Calculated properties

crystal  symmetry  expt.  functional  result
FeRhO3  R-3  -  r2SCAN+U  ρ_calc 6.57 g cm⁻³; energy relative to competing phases 45 meV/atom
CdMgK2Br6  P21/c  -  DFT-r2SCAN  ρ_calc 3.90 g cm⁻³; energy relative to competing phases 1 meV/atom; cohesive energy (E_coh) 2.89 eV per atom
LaLiNa3Br5  R3m  -  HSEsol  ρ_calc 4.11 g cm⁻³
AuTlS2  P21/c  -  DFT-r2SCAN  ρ_calc 7.51 g cm⁻³; energy relative to competing phases 19 meV/atom; cohesive energy (E_coh) 3.10 eV per atom
CdLu2BaO5  Cmcm  -  DFT-r2SCAN  ρ_calc 8.46 g cm⁻³; energy relative to competing phases 25 meV/atom; cohesive energy (E_coh) 5.92 eV per atom
V2MgH6  R-3m  -  DFT-r2SCAN  ρ_calc 3.70 g cm⁻³; energy relative to competing phases 33 meV/atom; cohesive energy (E_coh) 3.03 eV per atom; Fermi-level density of states 0.08 per eV per atom
γ-VH2  -  density 4.55 g/cm³, cohesive energy 3.42 eV per atom  DFT-r2SCAN  ρ_calc 4.79 g cm⁻³; cohesive energy (E_coh) 3.35 eV per atom; Fermi-level density of states 0.443 per eV per atom
TlB2F7  Pa-3  -  DFT-r2SCAN  ρ_calc 4.04 g cm⁻³; energy relative to competing phases 23 meV/atom; cohesive energy (E_coh) 4.94 eV per atom
CaMn3O6  R-3  -  DFT-r2SCAN  ρ_calc 4.65 g cm⁻³; energy relative to competing phases 56 meV/atom; cohesive energy (E_coh) 5.20 eV per atom
NiCN2  R-3m  -  DFT-r2SCAN  ρ_calc 4.17 g cm⁻³; energy relative to competing phases 53 meV/atom; cohesive energy (E_coh) 5.42 eV per atom
HgBrCl  Pnma  HgBrCl (phase not stated): density 5.72 g/cm³  rev-vdW-DF2  ρ_calc 5.87 g cm⁻³; energy relative to competing phases 8 meV/atom
OsFeCl8  P2/c  -  r2SCAN+U+rVV10  ρ_calc 3.66 g cm⁻³; energy relative to competing phases 0 meV/atom